With GGA-PBEsol, we obtain for intermetallic IrCo [R-3m] (-1.2% uniaxial deformation along [0001]) a V/N of 12.4 A^3/atom.
Calculations on NbMo3S8 [P-6m2] (+1.5% uniaxial strain along [0001]) with PBE+D3(BJ) yield a V/N of 17.8 A^3/atom.
Calculations on TaHf2C2Si [P3m1] with PET-OMat-S (machine-learned potential) yield a V/N of 14.0 A^3/atom.
With GGA-PBEsol, we obtain for SnSi5C6 [C2] (P = 5 GPa) a V/N of 10.9 A^3/atom.